Computed values

crystal & symmetry & system & method & remark & WF [eV] \\
\hline
HfMnIrRh(110) surface & F-43m & 8.9 Å film & DFT (r2SCAN) & - & 4.4 \\
FeGeOSe & Pca2$_{1}$ & freestanding sheet, 1 layer & BEEF-vdW & not the ground state & 4.6 \\
titanium monoarsenide(001) surface & P2$_{1}$3 & 10.0 Å film & DFT (PBEsol) & - & 4.2 \\
TaS$_{5}$ & P2$_{1}$/m & freestanding sheet, 1 layer & DFT (LDA) & doubtful & 5.1 \\
ZrMoGe(001) surface & Pnma & 12.4 Å film & DFT (r2SCAN) & - & 4.2 \\
V5CoPt4 & P4/mmm & (110) surface, 7.5 Å film & r²SCAN+rVV10 & - & 4.9 \\
Sc$_{2}$O(11-20) surface & P-3m1 & 4.8 Å film & vdW-DF3-opt1 & - & 3.2 \\
Hf$_{6}$In$_{2}$S(111) surface & Fm-3m & 10.5 Å film & r²SCAN+D3(BJ) & - & 4.1 \\
YAgAl$_{4}$Ge$_{2}$(11-20) surface & R-3m & 6.3 Å film & DFT (PBEsol) & - & 4.0 \\
SrMgAg2Ga2 & - & (10-10) film, about 12 Å thick, with Au for the outermost Ag & DFT (PBEsol) & - & 4.3 \\
YIrGe(110) surface & Pnma & 3.6 Å film & DFT (r2SCAN) & - & 3.6 \\
Nb$_{4}$Mo$_{3}$Cr(110) surface & P4/mmm & 4.5 Å film & HSE12 & doubtful & 4.5 \\
Au$_{8}$Sb(110) surface & I4/mmm & 12.6 Å film & DFT (PBEsol) & - & 5.1 \\
Heusler TaNi$_{2}$Ga(110) surface & - & 8.4 Å film & DFT (PBEsol) & - & 4.6 \\
Mg$_{3}$YCu$_{3}$(0001) surface & P6$_{3}$/m & 8.7 Å film & DFT (PBEsol) & - & 3.7 \\
Ir4CuGa3 & I4/mmm & (100) surface, 4.2 Å film & DFT (PBEsol) & - & 5.1 \\
TiMnRuAl(110) surface & F-43m & 4.2 Å film & MS-B86bl & doubtful & 4.3 \\
SnGeTe$_{3}$ & - & Al dopant on a Ge site in a sheet, 1 in 6 & MS1 & - & 4.9 \\
Zr$_{4}$NbN$_{4}$(100) surface & I4/m & 14.1 Å film & hybrid DFT (HSE06) & - & 2.4 \\
Co$_{2}$PdSi$_{2}$(100) surface & P4/mbm & 9.9 Å film & DFT (PBEsol) & - & 4.9 \\
IrPtGe$_{4}$ & - & (110)-oriented slab, about 8 Å thick, with Ru for the outermost Ir & optB88-vdW & - & 4.8 \\
niobium(IV) telluride & - & freestanding sheet & HISS & - & 5.3 \\
TiNb$_{2}$Ru$_{3}$(11-20) surface & P-3m1 & 8.8 Å film & HSEsol & - & 4.6 \\
Zr$_{5}$In(010) surface & Cmmm & 13.6 Å film & hybrid DFT (HSE06) & - & 3.7 \\
Fe$_{3}$B$_{4}$(010) surface & Immm & 4.4 Å film & DFT (r2SCAN) & - & 5.2 \\
RhAuCuZn(110) surface & F-43m & 10.6 Å film & DFT (PBEsol) & - & 4.9 \\
Zr$_{6}$GeSb$_{2}$(10-10) surface & P-62m & 6.5 Å film & r²SCAN+SOC & - & 3.7 \\
CaNiSb$_{2}$(100) surface & P4/nmm & 4.3 Å film & DFT (PBEsol) & - & 4.2 \\
YbGa(110) surface & Pm-3m & 7.5 Å film & MS-PBEl & - & 3.5 \\
CaRhSn$_{2}$(001) surface & Cmcm & 3.7 Å film & DFT (r2SCAN) & - & 4.3 \\
Ca$_{4}$Ir(001) surface & I4$_{1}$/amd & 4.0 Å film & hybrid DFT (HSE06) & - & 2.6 \\
La$_{2}$AsSe(110) surface & P4/mmm & 15.2 Å film & r²SCAN+SOC & - & 2.6 \\